Simulation summary

r²SCAN+rVV10 gives a surface Ru atom (bonded to H, O and 9 Ru, and to N of the adsorbate; 0.9 Å below the adsorbate-free surface's top heavy atom) beside the adsorbed product of the step NH3 → NH2* + H* (NH3 dissociates at a bond to H) on Ru(0001)-(2×2) with 0.25 ML of O in hcp sites (adsorbate coverage of 0.99 per nm²) (remark: the product may have lower forms) a r(Ru-H) of 1.82 Å, a r(Ru-O) of 2.06 Å, a lower end of the Ru–Ru bond-length range of 2.59 Å, a max. Ru-Ru bond distance of 2.91 Å and a bond length between surface Ru and adsorbate N of 2.14 Å.